Computed values

At the r2SCAN+rVV10 level, vacancy-compensated Ca-doped Hf0.5Zr0.5O2 (monoclinic, P21/c) with 3.12% Ca on cation sites and 1.56% vacancies on O sites (fully relaxed, single Zr16Hf15CaO63 SQS) shows an effective coordination number (ECN) of Ca of 5.9, an average bond distance of Ca to its bonded neighbors of 2.270 Å, an effective coordination number (ECN) of Hf of 6.7, an average bond distance of Hf to its bonded neighbors of 2.124 Å, an effective coordination number (ECN) of Zr of 6.6 and an average bond distance of Zr to its bonded neighbors of 2.138 Å.
At the r2SCAN+rVV10 level, the polar Pca2₁ phase of HfO2 with 3.12 cat.% Ca and compensating vacancies on 1.56% of O sites ((111) film, εxx = εyy = +2%, single SQS cell (Hf31CaO63)) shows an effective coordination number (ECN) of Ca of 5.9, an average bond distance of Ca to its bonded neighbors of 2.313 Å, an effective coordination number (ECN) of Hf of 6.6, an average bond distance of Hf to its bonded neighbors of 2.137 Å, an effective coordination number (ECN) of O of 3.4 and an average bond distance of O to its bonded neighbors of 2.140 Å.
According to r2SCAN+rVV10, polar orthorhombic (Pca21) HfO2 with Ca on 6.25% of the cation sites and compensating vacancies on 3.12% of the O sites ((111) film at -2% biaxial strain, one quasi-random Hf30Ca2O62 cell) has an effective coordination number (ECN) of Ca of 5.9, an average bond distance of Ca to its bonded neighbors of 2.286 Å, an effective coordination number (ECN) of Hf of 6.6, an average bond distance of Hf to its bonded neighbors of 2.111 Å, an effective coordination number (ECN) of O of 3.4 and an average bond distance of O to its bonded neighbors of 2.115 Å.
At the r2SCAN+rVV10 level, perovskite SrTiO3 with 4 Ca for Sr in 8 formula units (one quasi-random cell, (001) film at -3% biaxial strain, space group P42mc) (remark: not checked against measurements; for one orientation of the dopants) shows an ECN of Ca of 8.3, a maximum displacement d_max of Ca from its ideal site of 0.65 Å, an average length of the bonds to titanium of 1.896 Å, a shortest Ti bond length of 1.803 Å, an ECN of Ti of 5.1 and a maximum displacement d_max of Ti from its ideal site of 0.28 Å.
According to r2SCAN+rVV10, Ca-doped tetragonal (P42/nmc) ZrO2 with Ca on 3.12% of cation sites and compensating vacancies on 1.56% of O sites (epitaxially strained to the (001) plane of the polar phase at -2% biaxial strain, in its own lowest-energy orientation, single Zr31CaO63 SQS) has an effective coordination number (ECN) of Ca of 6.8, an average bond distance of Ca to its bonded neighbors of 2.297 Å, an effective coordination number (ECN) of Zr of 6.8, an average bond distance of Zr to its bonded neighbors of 2.148 Å, an effective coordination number (ECN) of O of 3.5 and an average bond distance of O to its bonded neighbors of 2.151 Å.
At the r2SCAN+rVV10 level, Ca-doped tetragonal (P42/nmc) Hf0.5Zr0.5O2 with Ca on 3.12% of cation sites and compensating vacancies on 1.56% of O sites (epitaxially strained to the (111) plane of the polar phase at -3% biaxial strain, in its own lowest-energy orientation, single Zr16Hf15CaO63 SQS) (remark: the tetragonal cell is distorted, and is tetragonal only on average) shows an effective coordination number (ECN) of Ca of 6.4, an average bond distance of Ca to its bonded neighbors of 2.316 Å, an effective coordination number (ECN) of Hf of 6.4, an average bond distance of Hf to its bonded neighbors of 2.115 Å, an effective coordination number (ECN) of Zr of 6.3 and an average bond distance of Zr to its bonded neighbors of 2.130 Å.
At the r2SCAN+rVV10 level, monoclinic (P21/c) HfO2 with Ca on 6.25% of the cation sites and compensating vacancies on 3.12% of the O sites (stress-free, one quasi-random Hf30Ca2O62 cell) shows an effective coordination number (ECN) of Ca of 5.8, an average bond distance of Ca to its bonded neighbors of 2.261 Å, an effective coordination number (ECN) of Hf of 6.5, an average bond distance of Hf to its bonded neighbors of 2.121 Å, an effective coordination number (ECN) of O of 3.4 and an average bond distance of O to its bonded neighbors of 2.127 Å.
At the r2SCAN+rVV10 level, tetragonal HfO2 (P42/nmc) with cation sites 3.12% occupied by Ca and O sites 1.56% vacant for compensation and 1.56% vacant uncompensated (fully relaxed, single Hf31CaO62 SQS) (remark: the tetragonal cell is distorted, and is tetragonal only on average) shows an effective coordination number (ECN) of Ca of 6.7, an average bond distance of Ca to its bonded neighbors of 2.354 Å, an effective coordination number (ECN) of Hf of 6.5, an average bond distance of Hf to its bonded neighbors of 2.132 Å, an effective coordination number (ECN) of O of 3.4 and an average bond distance of O to its bonded neighbors of 2.137 Å.
According to r2SCAN+rVV10, (Ca, Si)-codoped w-Al0.67Sc0.33N with Ca on 4.17% and Si on 4.17% of cation sites (fully relaxed, single Al28Sc16Si2Ca2N48 SQS) has an effective coordination number (ECN) of Ca of 4.0, an average bond distance of Ca to its bonded neighbors of 2.245 Å, an effective coordination number (ECN) of N of 3.7 and an average bond distance of N to its bonded neighbors of 1.944 Å.
At the r2SCAN+rVV10 level, antipolar orthorhombic (Pbca) ZrO2 with Ca on 3.12% of cation sites, compensating vacancies on 1.56% and uncompensated vacancies on 1.56% of O sites (fully relaxed, single Zr31CaO62 SQS) shows an effective coordination number (ECN) of Ca of 6.0, an average bond distance of Ca to its bonded neighbors of 2.304 Å, an effective coordination number (ECN) of Zr of 6.6, an average bond distance of Zr to its bonded neighbors of 2.145 Å, an effective coordination number (ECN) of O of 3.4 and an average bond distance of O to its bonded neighbors of 2.146 Å.
At the r2SCAN+rVV10 level, Hf0.5Zr0.5O2 in the tetragonal P42/nmc phase with 6.25% calcium and 6.25% tungsten substitution on the cation sublattice (fully relaxed, single Hf14Zr14Ca2W2O64 SQS) (remark: the tetragonal cell is distorted, and is tetragonal only on average) shows an effective coordination number (ECN) of Ca of 7.5, an average bond distance of Ca to its bonded neighbors of 2.354 Å, an effective coordination number (ECN) of Hf of 6.4, an average bond distance of Hf to its bonded neighbors of 2.128 Å, an effective coordination number (ECN) of Zr of 6.5 and an average bond distance of Zr to its bonded neighbors of 2.145 Å.